Simulation summary

- SiMe3Cl adsorbed on Si(100)-(2×1), with one NH2 and one H on each dimer, and every NH2 on the same side of the row, coverage 0.85 per nm², intact: ωB97M-V//r²SCAN+rVV10 (remark: not checked against measurements) electronic adsorption energy ΔE_ads, exothermic negative -0.48 eV
- Ta(NtBu)(NEt2)3 adsorbed on bare bixbyite Y2O3(111), coverage 0.52 per nm², intact: rev-vdW-DF2//r²SCAN+rVV10 (remark: not checked against measurements) electronic adsorption energy ΔE_ads, exothermic negative -2.33 eV
- NiCp2 adsorbed on α-cristobalite SiO2(101) with 4.9 single silanols per nm², coverage 0.61 per nm², intact: rev-vdW-DF2//r²SCAN+rVV10 (remark: the same calculation in r2SCAN+rVV10 missed its lab check) electronic adsorption energy ΔE_ads, exothermic negative -0.56 eV
- NEt3 adsorbed on TiN(111), with a full layer of O in the places of the next N, and H on one O in three, coverage 1.08 per nm², intact: r²SCAN+rVV10 (remark: not checked against measurements; an idealized termination; at best metastable, as a reacted form is lower in r2SCAN+rVV10) electronic adsorption energy ΔE_ads, exothermic negative -0.66 eV
- Ti(OiPr)4 adsorbed on 4H-SiC(0001), with one H on each top Si atom, coverage 0.64 per nm², intact: r²SCAN+rVV10 (remark: not checked against measurements) electronic adsorption energy ΔE_ads, exothermic negative -0.74 eV
- AlCl2I adsorbed on the Al/Ni termination of NiAl(110): RPBE//rev-vdW-DF2 (remark: the same calculation in rev-vdW-DF2 missed its lab check; a pose with a barely broken bond is lower; some starts fell apart, so it may be short-lived) adsorbate binding energy (negative = attractive) -0.78 eV, formation energy referenced to solid Al and gas-phase HCl, HI and H2 -3.59 eV
- I* on Si-terminated NiSi2(111) (* = surface-bound atom): rev-vdW-DF2 (remark: this method missed its lab check) adsorbate binding energy (negative = attractive) -2.51 eV, reaction energy of formation from gaseous HI and gaseous H2 -1.39 eV
- CH4 on clean Ti(0001), coverage 0.84 per nm², intact: vdW-DF2 (remark: the same calculation in r2SCAN+rVV10 missed its lab check; the program warned about an electronic state) electronic adsorption energy ΔE_ads, exothermic negative -0.10 eV
- EtOH adsorbed on β-Si3N4(0001) with 6.0 OH and 6.0 NH per nm², coverage 0.67 per nm², intact: rev-vdW-DF2//r²SCAN+rVV10 (remark: not checked against measurements; the surface is metastable, as it has a lower form) electronic adsorption energy ΔE_ads, exothermic negative -0.73 eV
- Rh(211) with adsorbed Rh(CH2CHCH2)(CO)2: optB88-vdW//rev-vdW-DF2 (remark: the same calculation in rev-vdW-DF2 missed its lab check) adsorbate binding energy (negative = attractive) -4.17 eV, formation energy referenced to solid Rh and gas-phase CH4, H2O and H2 3.27 eV
- CF3CHCHC(CF3)O adsorbed on Al-terminated θ-CuAl2(001): r²SCAN+rVV10//rev-vdW-DF2 (remark: the same calculation in rev-vdW-DF2 missed its lab check) adsorbate binding energy (negative = attractive) -3.50 eV, energy of formation from H2O(g), CH4(g), HF(g) and H2(g) 6.88 eV
- HI(ads) on Cl-precovered Ru(0001) with an Cl areal density of 7.9 × 10^14 cm⁻², 1.02 nm² cell: rev-vdW-DF2 (remark: this method missed its lab check on clean surfaces; an adsorbed state may be short-lived) adsorbate binding energy (negative = attractive) -0.19 eV
- Co(CO)3(NO) adsorbed on the amorphous Al2O3 surface carrying 7.2 OH per square nanometre, coverage 0.90 per nm², intact: RPBE-D3//r²SCAN+rVV10 (remark: not checked against measurements; one small patch, and a learned potential made the glass; the surface is metastable, as it has a lower form) electronic adsorption energy ΔE_ads, exothermic negative -0.56 eV
- Ti(NMe2)4 adsorbed on bare Cu(111), coverage 0.67 per nm², intact: r²SCAN+rVV10 (remark: this method missed its lab check) electronic adsorption energy ΔE_ads, exothermic negative -1.64 eV
- surface-bound CH3CCH on aluminum-terminated RuAl(100): optB88-vdW//rev-vdW-DF2 (remark: the same calculation in rev-vdW-DF2 missed its lab check; the program warned about an electronic state) adsorbate binding energy (negative = attractive) -1.75 eV, reaction energy of formation from gaseous CH4 and gaseous H2 3.02 eV
- MoOCl4(ads) on O-precovered Mo(110) with an O areal density of 6.2 × 10^14 cm⁻², 1.12 nm² cell: r²SCAN+rVV10//rev-vdW-DF2 (remark: the same calculation in rev-vdW-DF2 missed its lab check on clean surfaces; an adsorbed state may be short-lived; it may split as it lands) adsorbate binding energy (negative = attractive) -5.69 eV, adsorption energy difference from the bare surface (positive if weaker) 1.10 eV
- (benzene)(1,3-cyclohexadiene)ruthenium adsorbed on amorphous HfO2 with 6.7 OH per nm², coverage 0.84 per nm², intact: rev-vdW-DF2//r²SCAN+rVV10 (remark: not checked against measurements; one small patch, and a learned potential made the glass) electronic adsorption energy ΔE_ads, exothermic negative -1.01 eV
- MgCp2 adsorbed on bare anatase TiO2(101), coverage 0.86 per nm², intact: rev-vdW-DF2//r²SCAN+rVV10 (remark: not checked against measurements; partly dissociated, with a bond stretched by over 18%) electronic adsorption energy ΔE_ads, exothermic negative -1.05 eV
- H2S on GaN(0001) covered by F at three-quarters of a monolayer, counted per top Ga atom, coverage 0.95 per nm², intact: RPBE-D3//r²SCAN+rVV10 (remark: not checked against measurements; the slab has an unscreened polarization field; a bond of the surface opens) electronic adsorption energy ΔE_ads, exothermic negative -1.46 eV
- cyclo[CH(CH3)CH2CH2CH2CH2] adsorbed on Sc/Si-terminated ScSi(010) (axes c < a < b): RPBE//rev-vdW-DF2 (remark: the same calculation in rev-vdW-DF2 missed its lab check) adsorbate binding energy (negative = attractive) 0.15 eV, reaction energy of formation from gaseous CH4 and gaseous H2 5.00 eV
- atomic I adsorbed on Hf/N-terminated HfN(100): optB88-vdW//rev-vdW-DF2 (remark: the same calculation in rev-vdW-DF2 missed its lab check; the program warned about an electronic state) adsorbate binding energy (negative = attractive) -3.81 eV, reaction energy of formation from gaseous HI and gaseous H2 -2.73 eV
- H2 adsorbed on Si-terminated CoSi2(111) precovered with 13.5 Si per nm², 1.12 nm² cell: r²SCAN+rVV10//rev-vdW-DF2 (remark: the same calculation in rev-vdW-DF2 missed its lab check on clean surfaces) adsorbate binding energy (negative = attractive) -0.07 eV, adsorption energy difference from the bare surface (positive if weaker) -0.02 eV
- H2O on an initially clean (110) surface of In0.5Ga0.5As, coverage 0.69 per nm², intact: rev-vdW-DF2//r²SCAN+rVV10 (remark: the same calculation in r2SCAN+rVV10 missed its lab check; the alloy is an ordered stand-in) electronic adsorption energy ΔE_ads, exothermic negative -0.75 eV
- MeOH adsorbed on bare Ge(100), with buckled dimers (p(2×2)), coverage 0.78 per nm², intact: HSE06-D3//r²SCAN+rVV10 (remark: the same calculation in r2SCAN+rVV10 missed its lab check) electronic adsorption energy ΔE_ads, exothermic negative -0.82 eV
- H2O on Ir(111) precovered with 0.25 ML O in fcc sites, (2×2) cell, coverage 0.98 per nm², intact: r²SCAN+rVV10 (remark: not checked against measurements) electronic adsorption energy ΔE_ads, exothermic negative -0.90 eV
- SiCl3CH3/HfSi(210) adsorption system (Si-terminated surface, crystal axes chosen so that b < c < a): RPBE//rev-vdW-DF2 (remark: the same calculation in rev-vdW-DF2 missed its lab check) adsorbate binding energy (negative = attractive) 0.13 eV, energy of formation from CH4(g), SiH4(g), HCl(g) and H2(g) -1.83 eV
- H2O adsorbed on Si-terminated hexagonal MoSi2(10-11): rev-vdW-DF2 (remark: this method missed its lab check) adsorbate binding energy (negative = attractive) -0.41 eV
- SiF3CH3 adspecies on the Si-terminated (011) surface of PtSi (cell axes b < a < c): optB88-vdW//rev-vdW-DF2 (remark: the same calculation in rev-vdW-DF2 missed its lab check) adsorbate binding energy (negative = attractive) -0.39 eV, energy of formation from CH4(g), SiH4(g), HF(g) and H2(g) -4.41 eV